Simulation summary

With r²SCAN on HSE06 geometries, we obtain for Cr on Zn's site in wurtzite ZnO (space group P63mc) (charge +1, spin 3/2, about Cs symmetry, nucleus: Cr with 4 O at 1.88 to 1.92 Å, part of the defect and with the most spin) (remark: transition-metal guests' couplings missed their lab check; the orbital term is left out, and may be large; in a test radical the isotropic part was over 25% off the all-electron value) an isotropic ⁵³Cr hyperfine coupling constant of 23.9 MHz and a ⁵³Cr dipolar hyperfine coupling A_dip (A∥ = A_iso + 2A_dip) of 3.64 MHz. With PBEsol on HSE06 geometries, we obtain for Cr on Ti's site in rutile TiO2 (space group P42/mnm) (charge 0, spin 1, about C2 symmetry, nucleus: Cr with 6 O at 1.76 to 2.08 Å, part of the defect and with the most spin) (remark: transition-metal guests' couplings missed their lab check; the orbital term is left out, and may be large) an isotropic ⁵³Cr hyperfine coupling constant of 25.7 MHz and a ⁵³Cr dipolar hyperfine coupling A_dip (A∥ = A_iso + 2A_dip) of -8.95 MHz. Calculations on a Cr(Al) center in aluminum nitride (AlN) (charge -2, spin 5/2, about C3v symmetry, nucleus: Cr with 4 N at 2.13 to 2.15 Å, part of the defect and with the most spin) with r²SCAN on HSE06 geometries (remark: transition-metal guests' couplings missed their lab check; the orbital term is left out, and may be large; in a test radical the isotropic part was over 25% off the all-electron value) yield an isotropic ⁵³Cr hyperfine coupling constant of 12.4 MHz and a ⁵³Cr dipolar hyperfine coupling A_dip (A∥ = A_iso + 2A_dip) of -0.09 MHz.